Computed values

| crystal | symmetry | case | theory | remark | result |
|---|---|---|---|---|---|
| 4H-silicon carbide | - | Al substituting for Si next to Al substituting for Si (Al_Si–Al_Si), 4H polytype, charge -1, spin 1/2, on the hexagonal site of Si and the hexagonal site of Si, about Cs symmetry, nucleus: C with 2 Si at 1.83 to 1.84 Å and 2 Al at 2.00 Å, with the most spin | DD-PBE0 on HSE06 geometries | - | ¹³C Fermi contact term a 20.1 MHz; dipolar ¹³C hyperfine coupling constant T (A∥ = a_iso + 2T) 31.2 MHz; spin density integrated over the atom's Voronoi cell 0.316 electrons |
| amorphous phase of In-Ga-Zn-O with 2:1:2 cation stoichiometry | - | O atom (bonded to 1 In, 1 Ga and 1 Zn; 2.26 Å from the defect) at an O vacancy (charge +2; the missing O was bonded to 2 In, 1 Ga and 1 Zn; nearest metals Ga at 2.1 Å, Zn at 2.4 Å, In at 2.4 Å, In at 2.7 Å and Ga at 3.0 Å) | DFT (r2SCAN) | such values missed their lab check; a learned potential made the glass; includes a lasting rearrangement of the glass | oxygen-17 quadrupolar coupling C_Q 5.47 MHz; quadrupole asymmetry parameter η 0.42 |
| silanol-terminated SiO2(101) in the α-cristobalite structure, αOH = 4.9 OH/nm² (single silanols only) | - | reaction O-H* + Hf(MeCp)2Me(OMe) → O-Hf(MeCp)Me(OMe)* + MeCpH (first ligand exchange), periodic surface cell, 1.63 nm² | RPBE//r2SCAN+rVV10 | r2SCAN+rVV10 missed its lab check on barriers | Ea, largest rise from a local minimum to a saddle point 1.44 eV; transition state energy with respect to the isolated reactants 1.71 eV; back-reaction barrier (largest minimum-to-saddle climb) 0.96 eV |
| H/Si(100)-(2×1) at 1 ML coverage (one H on each dimerized Si) | - | band of the C-C stretch of CH bonded to two C and Hf (mixed with the bend of CH bonded to two C and Hf; C-C stretch of CH3 bonded to C; the 3rd highest in wavenumber of 3 such; one mode per cell) at the reacting site after the step Si-H* + Hf(MeCp)2Me(OMe) → Si-Hf(MeCp)2(OMe)* + CH4, supercell cross-section 1.2 nm² | r2SCAN+rVV10 | the product may have lower forms | harmonic normal-mode frequency 1264 1/cm; vibrational wavenumber in the harmonic approximation with hydrogen exchanged for deuterium 1218 1/cm |
| the reaction H2O2* → 2 OH* on Rh(111) precovered with 11.9 O per nm² | - | 1.01 nm² cell | harmonic transition-state theory on rev-vdW-DF2 | this method missed its lab check on clean surfaces' barriers | log10 kf(200 °C) in s⁻¹ 9.0; log10 kf(300 °C) in s⁻¹ 9.7; log10 kf(400 °C) in s⁻¹ 10.2; log10 of the reverse reaction rate per site in s⁻¹ at unit coverages and 300 °C 0.5 |
| amorphous phase of In-Ga-Zn-O with 3:2:1 cation stoichiometry | - | O atom (bonded to 1 In and 2 Ga; 3.02 Å from the defect) at interstitial H (charge -1; as H on metal; nearest metals Ga at 1.5 Å, In at 2.3 Å, Ga at 3.4 Å, Ga at 3.7 Å and Zn at 3.8 Å) | DFT (r2SCAN) | such values missed their lab check; a learned potential made the glass; usually not the lowest form at this charge; includes a lasting rearrangement of the glass | oxygen-17 quadrupolar coupling C_Q 3.74 MHz; quadrupole asymmetry parameter η 0.54 |
| the gas-phase ligand exchange Rh(C2H4)2(acac) + SiH2Cl2 → Rh(C2H4)2Cl + SiH2ClOC(CH3)(CHC(CH3)(O)) | - | acac: acetylacetonate | transition-state theory with Eckart tunneling on ωB97M-V//ωB97X-D3(BJ) | not checked against measurements | log10(k∞/cm³ molecule⁻¹ s⁻¹) at 100 °C -23.7; log10(k∞/cm³ molecule⁻¹ s⁻¹) at 200 °C -22.0; log10(k∞/cm³ molecule⁻¹ s⁻¹) at 300 °C -20.8; log10(k∞/cm³ molecule⁻¹ s⁻¹) at 400 °C -19.9 |
| ZnO | P63mc | O vacancy at the threading screw (c-type) dislocation, Burgers vector [0001], line along [0001], lowest core structure found, one defect per 10.4 Å of line | dielectric-dependent r2SCAN hybrid on r2SCAN geometries | the same calculation in r2SCAN missed its lab check in Si | binding energy to the dislocation in charge state +2 (positive = attractive) 2.52 eV |